Computed values

- N5TiZr4 [I4/m]: r2SCAN with the coupling to phonons Sommerfeld coefficient γ in r2SCAN 17.45 mJ/(mol K²)
- Mg3Te4Zn [I-42m], temperature: 300: Boltzmann equation in r2SCAN+rVV10 mean lattice thermal conductivity in r2SCAN with dispersion forces at 300 K 11.04 W/(m K), lattice thermal conductivity in its worst direction at 300 K by the Boltzmann equation in r2SCAN 10.77 W/(m K), ratio of the best direction's lattice thermal conductivity to the worst's at 300 K by the Boltzmann equation in r2SCAN 1.04, mean width of the phonons, as a share of their frequency, at 300 K by the Boltzmann equation in r2SCAN 0.97 %, share of the lattice thermal conductivity that is tunnelling between modes at 300 K by the Boltzmann equation in r2SCAN 0.84 %
- ErV3Co3Sn6 [P6mm], gap: HSE06, wavelength: 365, period: 100, width: 30, height: 150: Meep, on r2SCAN wire-grid extinction ratio at 365 nm 39.3 dB, wire-grid transmittance at 365 nm 63 %
- LaN3V [P21/c], temperature: 900, bands: hse06, carriers: electrons, doping: 19: derived from AMSET without the carriers' screening of phonons (r2SCAN's bands fitted to HSE06's, with spin-orbit coupling), and from the phonons' Boltzmann equation (r2SCAN) peak figure of merit with electrons at 900 K for the lattice scaled from 300 K 0.075